Simulation summary

NiTi2NbN5 in Cm was studied in r²SCAN, where its largest atomic moment equals 1.38 μB, its magnetisation equals 0.00 T and its lead of parallel spins over the best other order equals -28 meV per magnetic atom.

Within r2SCAN+rVV10, Al4As2Se3 in Cc is found to have a density of 3.81 g/cm³, an energy above competing phases of 5 meV/atom and a cohesive energy of 4.06 eV/atom.